At the AM05 level, cubic ordered MnRu2Sb0.25As0.75 (space group Pm-3m, #221) shows a magnetization M of 0.99 Bohr magnetons per atom. According to HSEsol, hexagonal Pd6CoTa (space group P-6m2, #187) (using the TaNbPd6 cell parameters) has a magnetization M of 0.31 Bohr magnetons per atom. At the LDA level, tetragonal Au5Co4 (space group I4/mmm, #139) (ferromagnetic (001) planes stacked antiferromagnetically) shows a magnetization M of 0.00 Bohr magnetons per atom. According to r2SCAN+D3(BJ), tetragonal NdOAt (space group P4/nmm, #129) has a magnetization M of 1.00 Bohr magnetons per atom.